First-principles data

At the r2SCAN+rVV10 level, H2 adsorbed on a full inhibitor layer of ethanol (bound by EtOH + OH* → C2H5O* + H2O; 3.4 per nm²) on amorphous SiO2 with 4.1 OH per nm² (1.45 nm² cell) (remark: this method missed its lab check on layers' densities and losses; one patch of a glass that a learned potential made; the slab has a lower form) shows a molecular ΔE_ads (negative for binding) of -0.10 eV.
According to DD-r2SCAN, a Mn_Ga center in monoclinic InGaZnO4 (space group P2/m) (cation-ordered structure, total magnetic moment 3 μB for q = +1 and 4 μB for q = 0) has a configuration-coordinate difference ΔQ between the q = +1 and q = 0 equilibrium geometries of 3.02 amu^½ Å and a largest atom displacement on changing charge state, +1/0 of 0.29 Å.
At the rev-vdW-DF2//r2SCAN+rVV10 level, the reaction [C6H17N2Si]* + Ta(NMe2)5 → NMe2* + [C6H17N2Si]Ta(NMe2)4* (Ta(NMe2)5 = pentakis(dimethylamido)tantalum) at a full inhibitor layer of bis(dimethylamino)dimethylsilane (bound by SiMe2(NMe2)2 → SiC6H17N2* + ½ H2; 1.9 per nm²) on clean Ru(0001) (supercell area of 1.57 nm²) (remark: not checked against measurements; from a constrained structure, not a true saddle) shows a transition-state energy relative to the separated reactants of 2.92 eV and an activation barrier from the adsorbed state of 3.53 eV.
At the r2SCAN on r2SCAN+rVV10 geometries level, a surface O atom (bonded to 2 Hf, and to Zr of the adsorbate; level with the adsorbate-free surface's top heavy atom) beside intact adsorbed ZrCl4 on bare (-111) surface of monoclinic HfO2 (adsorbate coverage of 0.76 per nm²) (remark: partly dissociated, with a bond stretched by over 18%) shows a Bader charge on O in the ground state of -1.28 e and an atoms-in-molecules (AIM) charge on O with the core vacancy present and its charge counted of -0.79 e.
At the PBEsol + dilute-defect thermodynamics level, orthorhombic TiSi (space group Pnma) (Si-rich by 0.2 at.%) (remark: the same calculation in r2SCAN missed its lab check on diffusion in compounds) shows a Q_eff (Si vacancy, ∥ c, 300 °C), formation plus migration of 6.88 eV, a Q_eff (Ti vacancy, ∥ c, 300 °C), formation plus migration of 4.26 eV, a total effective activation energy along c for diffusion by vacancy pairs (divacancies) at 300 °C, formation plus migration of 5.87 eV and a Q_eff (Si interstitial, ∥ c, 300 °C), formation plus migration of 4.10 eV.
According to transition-state theory on r2SCAN+rVV10, Ru/Pd(2 ML)/Mo(110) (single adatom, pseudomorphic film) (remark: not checked against measurements; the adatom is metastable, as it's lower once it enters or rearranges the surface; the adatom is partly embedded, or the surface buckles under it; probably depends on the cell's size; the added element's arrangement is assumed; the prefactor is assumed, and may be tenfold off) has an atomic exchange rate per path, adatom with surface atom, at 25 °C of 4.9 s⁻¹, an atomic exchange rate per path, adatom with surface atom, at 100 °C of 1200 s⁻¹, an atomic exchange rate per path, adatom with surface atom, at 250 °C of 610000 s⁻¹ and an atomic exchange rate per path, adatom with surface atom, at 400 °C of 1.9e+07 s⁻¹.
According to HSE06-D3(BJ)//r2SCAN+rVV10, the etch step (*N)3Si(NH2) + HF(g) → (*N)3SiF + NH3(g) (HF replacing NH2) on β-Si3N4(10-10) (NH2: 4.5 nm⁻², NH: 4.5 nm⁻²) (in-plane cell area of 1.32 nm²) has a calculated band gap of the thin slab before the reaction step, including surface states of 4.67 eV, a slab HOMO energy vs. vacuum before the reaction step of -5.52 eV, an energy of the lowest unoccupied state of the initial slab, referenced to vacuum of -0.85 eV, a calculated electronic gap of the thin product slab (surface states included, no gas-phase products present) of 4.80 eV, a highest occupied energy level of the slab relative to vacuum after the reaction step and removal of any gaseous product of -5.66 eV and a slab LUMO energy vs. vacuum after reaction, with any gas-phase product removed of -0.86 eV.
At the RPBE//rev-vdW-DF2 level, the (100) surface of RuAl (space group Pm-3m) (outer planes as cut: Al/Ru/Al/Ru at depths of 0.0/1.5/3.0/4.5 Å) (remark: not checked against measurements) shows an E_vac − EF of 3.09 eV.
At the PBE0-D3(BJ)/SMD//B3LYP-D4 level, aqueous Si–O scission in a Si(OH)3-OSiH3 cluster used to model SiO2 (H2O as the attacking species, F⁻ as the assisting anion) (associative pathway, 3 additional explicit waters, etchant concentration 1 mol/L) (remark: this method missed its lab check; the change with temperature is unreliable) shows a log₁₀(k_TST/s⁻¹) per bond (80 °C, [etchant] = 1 M) of 0.6.
At the RPBE + transition-state theory with r2SCAN vibrations level, CoSi (space group P213) (0.2 at.% excess Co) (remark: the same calculation in r2SCAN missed its lab check on diffusion in compounds; the vibrations' electronic state is unsure; a lower path may exist) shows a log10 of the mass-transport (non-tracer) diffusion coefficient of Si in cm²/s at 100 °C of -27.6, a log10 of the mass-transport (non-tracer) diffusion coefficient of Si in cm²/s at 300 °C of -18.7 and a log10 of the mass-transport (non-tracer) diffusion coefficient of Si in cm²/s at 400 °C of -16.2.
At the r2SCAN ΔSCF on r2SCAN+rVV10 geometries level, a Cl atom (in Cl2Zr; bonded to Zr) of the adsorbed product of the step O-H* + O-ZrCl3* → (O)2ZrCl2* + HCl (earlier: ZrCl4 binds at O-H and loses Cl as HCl) on hydroxylated (0001) surface of α-Al2O3 with a bridging OH density of 15.3 nm⁻² (adsorbate coverage of 0.73 per nm²) (remark: not checked against measurements; the product may have lower forms) shows an EB(Cl 2p3/2) − EB(Cl 2p3/2, Cl bonded to Zr in ZrCl4 gas) of -3.75 eV, an initial-state component of the Cl 2p3/2 binding energy shift with respect to Cl bound to Zr in gaseous ZrCl4 of -3.01 eV and a Cl 2p3/2 final-state shift (screening part only) vs. Zr-bonded Cl in ZrCl4(g) of -0.74 eV.
According to r2SCAN with HSE06 band edges, a S_C center in monoclinic B4C (space group Cm) (Wyckoff 2a site, 6-fold coordinated by B, mean neighbour distance 1.74 Å) (remark: the host's gap may be too narrow) has an ε(2+/0) − Ev of 1.88 eV, an Ec − ε(2+/0) of 1.92 eV, an acceptor ionization energy (0/-) of 3.05 eV, an Ec − ε(0/-) of 0.75 eV, an ε(-/2-) − Ev of 3.33 eV and an Ec − ε(-/2-) of 0.46 eV.